Simulation summary

The reaction HCOOH → O2CH* + H* (by O-H scission) on clean Ru(0001) (lateral cell area: 1.01 nm²) was studied in r2SCAN+rVV10, where its O–H separation at the saddle point for the bond that breaks equals 1.43 Å, its lower bound on the imaginary frequency of the transition state equals 911 1/cm and its ΔZPE‡ relative to the separated reactants equals -0.20 eV.

Within r2SCAN+rVV10, the reaction BuPO3H2 → O2P(OH)Bu* + H* (by O-H scission; BuPO3H2 = butylphosphonic acid) on bare Mo(110) (1.12 nm² cell) is found to have an O–H separation at the saddle point for the bond that breaks of 1.22 Å, a lower bound on the imaginary frequency of the transition state of 1115 1/cm and a ΔZPE‡ relative to the separated reactants of -0.19 eV.

Within r2SCAN+rVV10, the etch step *OH + *OH → *O + H2O(g) (H2O forming from OH and a neighbouring OH; once the site has reacted with 2 HCl) on bare amorphous HfO2 surface (lateral cell area of 1.19 nm²) (remark: one patch of a glass that a learned potential made) is found to have an O-H separation at the saddle point (bond formed in the reaction) of 1.05 Å, an interatomic O-H distance in the activated complex (bond cleaved by the reaction) of 1.50 Å, an O-Hf distance at the transition state, a bond that the reaction breaks, shorter of two of 2.29 Å, an O-Hf interatomic distance at the saddle point, longer of two bonds the reaction breaks of 2.53 Å and a lower bound on the imaginary frequency of the transition state of 325 1/cm.

The etch step *OH + *OH → *O + H2O(g) (H2O forming from OH and a neighbouring OH; once the site has reacted with 2 HF) on adsorbate-free anatase TiO2(101) (lateral cell area of 1.16 nm²) was studied in r2SCAN+rVV10, where its O-H separation at the saddle point (bond formed in the reaction) equals 1.21 Å, its interatomic O-H distance in the activated complex (bond cleaved by the reaction) equals 1.27 Å, its O-Ti distance at the transition state, a bond that the reaction breaks, shorter of two equals 2.17 Å, its O-Ti interatomic distance at the saddle point, longer of two bonds the reaction breaks equals 2.24 Å and its lower bound on the imaginary frequency of the transition state equals 928 1/cm.

Within r2SCAN+rVV10, the etch step *OH + *OH → *O + H2O(g) (H2O forming from OH and a neighbouring OH; once the site has reacted with 2 HF) on bare tetragonal SrTiO3(001), TiO2-ended (1.21 nm² cell) is found to have an O-H separation at the saddle point (bond formed in the reaction) of 1.09 Å, an interatomic O-H distance in the activated complex (bond cleaved by the reaction) of 1.41 Å, an O-Sr distance at the transition state, a bond that the reaction breaks, shorter of two of 2.92 Å, an O-Sr interatomic distance at the saddle point, longer of two bonds the reaction breaks of 3.28 Å, an O-Ti distance at the transition state, a bond that the reaction breaks, shorter of two of 2.23 Å and an O-Ti interatomic distance at the saddle point, longer of two bonds the reaction breaks of 2.36 Å.

Within r2SCAN+rVV10, the etch step *OH + *OH → *O + H2O(g) (H2O forming from OH and a neighbouring OH; once the site has reacted with 2 HCl) on pristine MgO(100) (periodic slab with a lateral area of 1.41 nm²) (remark: the saddle covers only a later part of the step) is found to have a O-H distance at the transition state (a bond that the reaction forms) of 1.06 Å, an oxygen–hydrogen separation in the transition state for the bond that breaks of 1.50 Å, a O-Mg distance at the transition state (a bond that the reaction breaks, shortest of 5) of 2.06 Å, a O-Mg distance at the transition state (a bond that the reaction breaks, longest of 5) of 3.57 Å and a lower bound on the imaginary frequency of the transition state of 602 1/cm.

The reaction PhPO3H2 → C6H6O3P* + H* (by O-H scission; PhPO3H2 = phenylphosphonic acid) on bare W(110) (1.13 nm² cell) was studied in r2SCAN+rVV10, where its O–H separation at the saddle point for the bond that breaks equals 1.16 Å, its lower bound on the imaginary frequency of the transition state equals 889 1/cm and its ΔZPE‡ relative to the separated reactants equals -0.27 eV.